DFT results

SCAN predicts that SnGeO4 in No. 47 has an E_form of -1.81 eV atom⁻¹.

r2SCAN meta-GGA gives an ultrathin sheet of Sc4SeTeS4 (remark: doubtful: it includes the strain energy of another functional's geometry) an E_form of -1.80 eV atom⁻¹.